Calculated properties

## gaseous CF3OO, name: trifluoromethylperoxyl radical
G0W0@ωB97X-D3(BJ)//ωB97X-D3(BJ) results
remark: not checked against measurements
binding energy of occupied level 1 (counted from the highest, with levels of like energy grouped): 12.3 eV
binding energy of occupied level 2 (counted from the highest, with levels of like energy grouped): 12.9 eV
binding energy of occupied level 3 (counted from the highest, with levels of like energy grouped): 15.7 eV
binding energy of occupied level 4 (counted from the highest, with levels of like energy grouped): 16.7 eV
binding energy of occupied level 5 (counted from the highest, with levels of like energy grouped): 16.9 eV
binding energy of occupied level 6 (counted from the highest, with levels of like energy grouped): 17.3 eV

## gaseous tmeda, name: tetramethylethylenediamine
G0W0@ωB97X-D3(BJ)//ωB97X-D3(BJ) results
binding energy of occupied level 1 (counted from the highest, with levels of like energy grouped): 8.4 eV
binding energy of occupied level 2 (counted from the highest, with levels of like energy grouped): 8.5 eV
binding energy of occupied level 3 (counted from the highest, with levels of like energy grouped): 12.1 eV
binding energy of occupied level 4 (counted from the highest, with levels of like energy grouped): 12.7 eV
binding energy of occupied level 5 (counted from the highest, with levels of like energy grouped): 13.0 eV
binding energy of occupied level 6 (counted from the highest, with levels of like energy grouped): 13.7 eV

## gaseous Ir(C5Me5)(cod), name: (1,5-cyclooctadiene)(pentamethylcyclopentadienyl)iridium
G0W0@ωB97X-D3(BJ)//ωB97X-D3(BJ) results
remark: not checked against measurements
binding energy of occupied level 1 (counted from the highest, with levels of like energy grouped): 6.7 eV
binding energy of occupied level 2 (counted from the highest, with levels of like energy grouped): 7.3 eV
binding energy of occupied level 3 (counted from the highest, with levels of like energy grouped): 7.6 eV
binding energy of occupied level 4 (counted from the highest, with levels of like energy grouped): 8.1 eV
binding energy of occupied level 5 (counted from the highest, with levels of like energy grouped): 8.4 eV
binding energy of occupied level 6 (counted from the highest, with levels of like energy grouped): 9.3 eV

## gaseous ZnCl(dmae), name: chloro(2-dimethylaminoethoxo)zinc
G0W0@ωB97X-D3(BJ)//ωB97X-D3(BJ) results
binding energy of occupied level 1 (counted from the highest, with levels of like energy grouped): 9.5 eV

## gaseous MgCl(OMe), name: chloro(methoxo)magnesium
G0W0@ωB97X-D3(BJ)//ωB97X-D3(BJ) results
binding energy of occupied level 1 (counted from the highest, with levels of like energy grouped): 10.2 eV

## gaseous ZnEt2(py), name: diethyl(pyridine)zinc
G0W0@ωB97X-D3(BJ)//ωB97X-D3(BJ) results
binding energy of occupied level 1 (counted from the highest, with levels of like energy grouped): 8.0 eV

## gaseous Mn(iPr-amd)2, name: bis(N,N'-diisopropylacetamidinato)manganese
G0W0@ωB97X-D3(BJ)//ωB97X-D3(BJ) results
remark: not checked against measurements
binding energy of occupied level 1 (counted from the highest, with levels of like energy grouped): 7.1 eV
binding energy of occupied level 2 (counted from the highest, with levels of like energy grouped): 7.2 eV
binding energy of occupied level 3 (counted from the highest, with levels of like energy grouped): 7.4 eV
binding energy of occupied level 4 (counted from the highest, with levels of like energy grouped): 7.9 eV
binding energy of occupied level 5 (counted from the highest, with levels of like energy grouped): 8.8 eV
binding energy of occupied level 6 (counted from the highest, with levels of like energy grouped): 9.2 eV

## gaseous Ni(PF3)4, name: tetrakis(trifluorophosphine)nickel
G0W0@ωB97X-D3(BJ)//ωB97X-D3(BJ) results
remark: not checked against measurements
binding energy of occupied level 1 (counted from the highest, with levels of like energy grouped): 9.4 eV
binding energy of occupied level 2 (counted from the highest, with levels of like energy grouped): 10.4 eV
binding energy of occupied level 3 (counted from the highest, with levels of like energy grouped): 13.1 eV
binding energy of occupied level 4 (counted from the highest, with levels of like energy grouped): 15.1 eV
binding energy of occupied level 5 (counted from the highest, with levels of like energy grouped): 16.1 eV
binding energy of occupied level 6 (counted from the highest, with levels of like energy grouped): 16.5 eV

## gaseous SbCl2(NiPr2), name: dichloro(diisopropylamido)antimony
G0W0@ωB97X-D3(BJ)//ωB97X-D3(BJ) results
binding energy of occupied level 1 (counted from the highest, with levels of like energy grouped): 8.6 eV

## gaseous Ta(NtBu)(NH2)3, name: triamido(tert-butylimido)tantalum
G0W0@ωB97X-D3(BJ)//ωB97X-D3(BJ) results
remark: not checked against measurements
binding energy of occupied level 1 (counted from the highest, with levels of like energy grouped): 8.7 eV
binding energy of occupied level 2 (counted from the highest, with levels of like energy grouped): 8.9 eV
binding energy of occupied level 3 (counted from the highest, with levels of like energy grouped): 10.0 eV
binding energy of occupied level 4 (counted from the highest, with levels of like energy grouped): 11.8 eV
binding energy of occupied level 5 (counted from the highest, with levels of like energy grouped): 12.0 eV
binding energy of occupied level 6 (counted from the highest, with levels of like energy grouped): 12.8 eV

## gaseous PdF3, name: palladium trifluoride
G0W0@ωB97X-D3(BJ)//ωB97X-D3(BJ) results
remark: not checked against measurements
binding energy of occupied level 1 (counted from the highest, with levels of like energy grouped): 12.7 eV
binding energy of occupied level 2 (counted from the highest, with levels of like energy grouped): 13.1 eV
binding energy of occupied level 3 (counted from the highest, with levels of like energy grouped): 13.2 eV
binding energy of occupied level 4 (counted from the highest, with levels of like energy grouped): 13.4 eV
binding energy of occupied level 5 (counted from the highest, with levels of like energy grouped): 14.3 eV
binding energy of occupied level 6 (counted from the highest, with levels of like energy grouped): 14.3 eV

## gaseous WCl5, name: tungsten pentachloride
G0W0@ωB97X-D3(BJ)//ωB97X-D3(BJ) results
remark: not checked against measurements
binding energy of occupied level 1 (counted from the highest, with levels of like energy grouped): 8.8 eV
binding energy of occupied level 2 (counted from the highest, with levels of like energy grouped): 11.2 eV
binding energy of occupied level 3 (counted from the highest, with levels of like energy grouped): 11.4 eV
binding energy of occupied level 4 (counted from the highest, with levels of like energy grouped): 11.6 eV
binding energy of occupied level 5 (counted from the highest, with levels of like energy grouped): 11.8 eV
binding energy of occupied level 6 (counted from the highest, with levels of like energy grouped): 12.5 eV